With HSE06@PBE, we obtain for AlGaIn₂Mg₂O₈ (space group Pm, #6) (+3% uniaxial strain along [001]) a calculated lowest direct bandgap of 3.656 eV.